With r2SCAN, we obtain for a freestanding 0.69-nm-thick (111)-oriented thin film of purple plague (Fm-3m, cubic) (6 atomic planes, both surfaces ending in Al 0.87 Å above the adjacent Au plane as cut) (remark: not checked against measurements) a formation energy per atom relative to the parent bulk crystal at 0 K of 0.388 eV per atom and an excess energy normalized by the nominal surface area at 0 K of 1.19 J m-2.